First-principles data

| crystal | symmetry | case | method | work function [eV] |
|---|---|---|---|---|
| Fe3GaSi2(10-10) | P6/mmm, #191 | - | r2SCAN | 4.44 |
| Mo6Ni16As7 | Fm-3m | (100) surface, no spin | r2SCAN | 4.83 |
| SmRu2Si2(101) | P4/nmm, #129 | - | r2SCAN | 3.54 |
| KLa6Hf10Se6S20(001) | C2/m, #12 | - | r2SCAN | 2.87 |
| VW4(103) | I4/mmm, #139 | - | r2SCAN | 4.39 |
| ZrCoSi | Pnma | (101) surface | r2SCAN | 3.44 |
| Ni4Ge3Si | P21/m | (102) surface, no spin | r2SCAN+rVV10 | 5.03 |
| Ni2PtIrO8 | Cmmm | (010) surface | r2SCAN | 6.97 |
| Hg3Nb13N12(0001) | P-6m2, #187 | - | r2SCAN | 4.47 |
| Fe8Ga(10-10) | R-3, #148 | - | r2SCAN | 4.77 |
| PaV2Si2C | P4/mmm | (102) surface | r2SCAN | 3.73 |
| Sc6Cu2O(10-2) | P2_1/c, #14 | - | r2SCAN+rVV10 | 3.67 |
| Nb4W4CuHg(001) | C2/m, #12 | - | r2SCAN | 4.37 |
| Co4Ni4PtAl | Cmmm | (131) surface | r2SCAN | 4.70 |
| Fe12CN2 | P312 | (11-21) surface | r2SCAN | 4.77 |
| CrB-type manganese monoboride(101) | - | - | r2SCAN | 4.87 |